First-principles data

## anatase (TiO₂), Al-F pair (Al_Ti–F_O), charge +1, spin 1/2, about C1 symmetry, nucleus: O with 1 Al at 1.84 Å and 2 Ti at 1.90 to 1.98 Å, 2.65 Å from the atom with the most spin
HSE results
remark: a lower, rearranged state exists
principal ¹⁷O hyperfine value (smallest in size): -2.44 MHz
principal ¹⁷O hyperfine value (middle in size): -2.60 MHz
principal ¹⁷O hyperfine value (largest in size): -22.2 MHz
core-polarization part of the isotropic ¹⁷O hyperfine coupling: 5.34 MHz